Simulation summary

Formula, Space group, Functional, Bulk elastic modulus [GPa]
MgZnSeS, P3m1, r²SCAN+rVV10, 64